Calculated properties

N on O's site next to P on Si's site in HfSiO4 (I41/amd) (charge +1, spin 1/2, about Cs symmetry, nucleus: Si with 4 O at 1.62 to 1.63 Å, 4.05 Å from the atom with the most spin) was studied in r2SCAN on HSE06 geometries, where its Voronoi spin population of the atom equals 0.000 electrons.
Within RPBE, an ordered alloy with Cr on 1 of 16 Ru sites in Ru (P63/mmc) (neutral Ru15Cr cell of symmetry P-6m2, in tension along [0001], other stresses relaxed) (remark: not checked against measurements; earlier instabilities weren't tested; the pure host has one before its peak) is found to have a tensile σ_ideal (first true-stress peak) of 35.4 GPa, an engineering strain corresponding to the ideal tensile strength of 11.3 % and a Δσ_ideal/σ_ideal(pure host) of -11.2 %.
Within r2SCAN+rVV10//rev-vdW-DF2, the surface reaction Al(CH3)ClI* → Al(CH3)I* + Cl* on aluminum-terminated D023-ZrAl3(110) (remark: the same calculation in rev-vdW-DF2 missed its lab check) is found to have an activation energy from the adsorbed reactant of 0.15 eV and a transition-state energy relative to the gas-phase reactant of -1.97 eV.
Within HISS, near-interface N_O plus H in an a-Al2O3/a-InGaZnO4 stack (2.5 Å from interface 1 on the amorphous InGaZnO4 side) (remark: one site in one model; a metastable level in HSE06; the glass itself may hold the carrier; the passivant doesn't stay bonded at the defect; includes a wider rearrangement of the stack; an unsure charge correction; its depth differs with its charge; the same calculation in HSE06 missed its lab check) is found to have a (+4/+3) charge transition level above the VBM of amorphous InGaZnO4 of 3.24 eV.